DFT results

Boltzmann equation in PET-OMat, on a structure that the potential relaxed and DFT didn't predicts that BaMnTeO6 (P312) (temperature: 300) (remark: without scattering by spins) has an average phonon thermal conductivity at room temperature from Boltzmann transport with an ML potential of 5.40 W/mK, a lattice thermal conductivity along the most conductive direction at room temperature from the Boltzmann transport equation with a machine-learned potential of 6.27 W/mK, a lattice thermal conductivity along the least conductive direction at room temperature (BTE, machine-learned potential) of 3.64 W/mK, a κL,max/κL,min at room temperature (MLIP, BTE) of 1.72, a MLIP-BTE average κ_lat at room temperature with no isotope scattering of 5.45 W/mK and an a-axis lattice thermal conductivity at room temperature (BTE, machine-learned potential) of 6.27 W/mK.